When an O atom (bonded to 1 In, 1 Ga and 1 Zn at 1.85 to 2.04 Å) in amorphous InGaZnO$_{4}$ with a low mass density of 4.75 g cm⁻³ (pristine, quenched model 4) is calculated with r2SCAN with semicore states (remark: such values missed their lab check; a learned potential made the glass), the quadrupole coupling C_Q of ¹⁷O is 3.21 MHz.